Calculated properties

According to r2SCAN+rVV10 with HSE06 band edges, As (01-12)/1L phosphorene (remark: this method failed a lab check: a barrier's change between two contacts, against spectra) has a Schottky barrier to the conduction band of 0.600 eV and a Schottky barrier to the valence band of 0.917 eV.

At the r2SCAN+rVV10 with HSE06 band edges level, a Nd2O3 (0001)/ZrSiO4 (100) stack, lattice match 2 (remark: 4f levels left out) shows a VBO (Nd2O3 − ZrSiO4) of 1.18 eV and a CBO (Nd2O3 − ZrSiO4) of -0.0372 eV.

According to r2SCAN, TaNb [Cmmm] has an E_form of 0.00 eV per atom.

At the r2SCAN+rVV10 level, P-4m2 AlInP2(112) [zincblende (110)] on F-43m AlP(110) shows a work of separation W_sep of 2.18 J/m2, a d_min (film–substrate) of 2.35 Å and an interface dipole barrier of -0.104 eV.

At the r2SCAN+rVV10 with HSE06 band edges level, a BaCu2Se2 (001)/AlSb (110) stack shows a VBO (BaCu2Se2 − AlSb) of -0.0863 eV and a CBO (BaCu2Se2 − AlSb) of 0.0493 eV.

According to r2SCAN+rVV10 with HSE06 band edges, a CrI3 (0001)/BeO (10-10) stack has a VBO (CrI3 − BeO) of 2.47 eV and a CBO (CrI3 − BeO) of -5.65 eV.

According to r2SCAN+rVV10 with HSE06 band edges, a PtTe (0001)/GaAs (110) stack, lattice match 3 (remark: this method failed a lab check: a barrier's change between two metals on one substrate) has a Schottky barrier to the conduction band of 0.855 eV and a Schottky barrier to the valence band of 0.451 eV.

At the r2SCAN+rVV10 with HSE06 band edges level, a KInTe2 (110)/LuNbO4 (22-1) stack shows a VBO (KInTe2 − LuNbO4) of 3.13 eV and a CBO (KInTe2 − LuNbO4) of -0.463 eV.

According to r2SCAN+rVV10, a film of HfH2 (101) on Ca3VN3 (010) has a d_min (film–substrate) of 2.18 Å and an interface dipole barrier of 2.41 eV.

At the r2SCAN with HSE06 band edges level, the V–InP (100) interface (remark: this method failed a lab check: a barrier's change between two contacts on one III–V crystal; this method failed a lab check: a barrier's change between two nitrides or other such compounds on Si or Ge) shows a Schottky barrier to the conduction band of 0.471 eV and a Schottky barrier to the valence band of 0.865 eV.

According to r2SCAN+rVV10 with HSE06 band edges, Fm-3m Rb2S(111) on P42/m La2Pd2O5(110) has a VBO (Rb2S − La2Pd2O5) of -0.170 eV and a CBO (Rb2S − La2Pd2O5) of -0.0705 eV.

According to r2SCAN+rVV10 with HSE06 band edges, an Ac (110)/P2O5 (100) stack (remark: this method failed a lab check: a barrier's change between two metals on one substrate) has a Schottky barrier to the conduction band of 1.89 eV and a Schottky barrier to the valence band of 5.71 eV.

At the r2SCAN+rVV10 level, a film of VN (100) on LaMg (100) shows a work of separation W_sep of 1.94 J/m2, a d_min (film–substrate) of 2.39 Å and a contact potential V_c of 1.27 eV.

According to r2SCAN+rVV10, a film of GaP (100) on La4Ti3O12 (10-14) has a work of separation W_sep of 1.19 J/m2, a d_min (film–substrate) of 1.86 Å and an interface dipole barrier of 1.78 eV.

According to r2SCAN+rVV10 with HSE06 band edges, F-43m LiZnP(110) on F-43m InP(100), fit 2 has a VBO (LiZnP − InP) of 0.112 eV and a CBO (LiZnP − InP) of 0.582 eV.

At the r2SCAN+rVV10 with HSE06 band edges level, a MoSi2N4/PbI2 van der Waals heterostructure (remark: this method failed a lab check: barrier for holes) shows a VBO (PbI2 − MoSi2N4) of -0.820 eV.